{"compound": "delafossite silver indium oxide", "space_group": "#166", "system": "Sb substituting for In, 1 in 7", "method": "HSE06", "substitution energy E_sub [eV]": 1.88}
{"compound": "Lu3TlC", "space_group": "#221", "system": "La substituting for Lu, 1 in 24", "method": "HSE06", "substitution energy E_sub [eV]": 0.91}
{"compound": "Hf2Mn3Ga", "space_group": "#194", "system": "Pb substituting for Ga, 1 in 6", "method": "optB88-vdW", "remark": "doubtful: it includes the strain energy of another functional's geometry", "substitution energy E_sub [eV]": 2.71}
{"compound": "Ga5Al2As6Sb", "space_group": "R3m", "system": "Sn substituting for Al (next to 4 As), 1 in 6", "method": "PET-OMAD-S (machine-learned potential)", "substitution energy E_sub [eV]": 0.99}